With DFT (r2SCAN), we obtain for Sn3Ge2 (I-4) a formation energy of 0.03 eV/atom.